With r²SCAN, we obtain for a neutral C interstitial in Ca2RhPt3Ga4 [P-4m2] (30-atom cell) a largest host-atom relaxation distance of 0.364 Å.

Calculations on the (100) surface of AgIBr2 [C2/m] (11.0 Å film) with LDA (remark: doubtful: it includes the strain energy of another functional's geometry) yield a surface energy of 0.2 J/m^2.

Calculations on a Hg-on-Al substitution (Hg$_{\mathrm{Al}}$) (site 1 of 2) in aluminum zirconium carbide (Al$_{4}$Zr$_{2}$C$_{5}$) [#166] (8.33% Hg) with BEEF-vdW yield a near-Fermi-level density of states (DOS, window half-width ≈ 0.4 eV) of 0.223 states/eV per atom.

With r²SCAN, we obtain for the (10-10) surface of MgYNi2Si2 [P-3m1] (10.5 Å film) a near-Fermi-level density of states (DOS, window half-width ≈ 0.2 eV) of 0.626 states/eV per atom.

Calculations on 21R-silicon carbide [#160] with PET-OMat-S (machine-learned potential) yield a formation energy per atom of -0.3 eV per atom. In experiments on SiC (phase not stated), the formation enthalpy is -15 kcal/mol (298 K).

Calculations on clinopyroxene CaMnSi$_{2}$O$_{6}$ with PBE0 (remark: not the ground state) yield a computed largest energy gap near the Fermi level of 5.153 eV, a computed energy separation between the highest filled and lowest empty states of 5.153 eV and a maximum local spin moment of 4.408 Bohr magnetons.

Calculations on HfZr$_{2}$TiMo$_{2}$O$_{12}$ [#1] with GGA-PBEsol yield an avg. distance from Hf to its 7 NNs of 2.135 Å.

With HSE, we obtain for TaRuCoPt [Pmmm] a near-Fermi-level density of states (DOS, window half-width ≈ 0.4 eV) of 0.293 states/eV per atom.

With r²SCAN, we obtain for the (11$\bar{2}$0) surface of Sc$_{4}$Pt$_{2}$CuZn intermetallic [#166] (9.2 Å film) a work function of 3.7 eV.

With r²SCAN, we obtain for the (110) surface of Ru$_{2}$NiAl$_{3}$ intermetallic [#123] (8.4 Å film) a surface energy of 2.2 J/m^2.

Calculations on Ir$_{2}$Sb$_{2}$SeS [#4] with revTPSS (remark: doubtful) yield an electron effective mass m* of 0.94 mₑ.

With rVV10, we obtain for a (100) slab of lead tin sulfide (Pb$_{2}$SnS$_{3}$) (about 8 Å thick ({110} on the underlying cubic axes), with Zn for the outermost Pb) a conduction band minimum below the vacuum level of 4.4 eV.

Calculations on SiGe$_{4}$C$_{3}$ [#121] with GGA-PBEsol yield a V/N of 14 Å^3/atom.

With MACE-MPA-0 (machine-learned potential), we obtain for Ca substituting for Cd in chalcopyrite CdSnP2 [I-42d] (1 in 8) a ΔE$_{sub}$ of -1.1 eV.

Calculations on the (10$\bar{1}$0) surface of barium yttrium sulfide (BaY$_{2}$S$_{3}$) [#164] (10.3 Å film) with r²SCAN yield a surface energy of 1.2 J/m^2.

With MGGAC, we obtain for EuHg3 [P63/mmc] (remark: not the ground state) a total magnetic moment per atom of 1.8 Bohr magnetons per atom.